high tridymite (SiO2), shear strain of +3.6% between the [1-100] and [0001] directions by DFT-PBEsol -> conduction-band effective mass 0.58 m_0 [experimental value: SiO2 (amorphous): electron mass = 0.5 m_e (film, tunnelling effective mass, thermally grown thin oxide, Fowler-Nordheim tunnelling)]
RbNaCuP (space group No. 11) by DFT-r2SCAN -> conduction-band effective mass 0.27 m_0
BiInS3 (space group R3m) by r2SCAN+D3(BJ) -> conduction-band effective mass 0.26 m_0
3R-CuAlO2, +2% [0001] uniaxial strain by DFT-HSE06 -> conduction-band effective mass 0.64 m_0
N-Nb2O5 (space group No. 12), under biaxial strain of -2% in the (001) plane by HISS -> conduction-band effective mass 0.74 m_0 [experimental value: unstrained Nb2O5 (phase not stated): electron mass = 3 m_e (density-of-states)]
PbTaNbV2O11 (space group R3m), +1% biaxial strain in the (0001) plane by DFT-r2SCAN -> conduction-band effective mass 0.96 m_0
Ag2HfSeO6 (space group No. 225), keeping the Ag2HfTeO6 lattice by DFT-r2SCAN (remark: doubtful) -> conduction-band effective mass 0.30 m_0
SrTaH7 (space group No. 11) by LMBJ (remark: doubtful) -> conduction-band effective mass 2.21 m_0
AuGaS2 (space group No. 122) by MN12-SX -> conduction-band effective mass 0.12 m_0
Ba2HfSe4 (space group No. 139) by DFT-PBEsol (remark: doubtful) -> conduction-band effective mass 0.19 m_0
CS2 (space group P42/mnm), +1.5% biaxial strain in the (001) plane by r2SCAN+rVV10 (remark: doubtful) -> conduction-band effective mass 1.45 m_0
C14H12F4Br2N2 (space group No. 14) by r2SCAN+D4 (remark: doubtful: the result may owe much to the strain of another method's geometry) -> conduction-band effective mass 4.43 m_0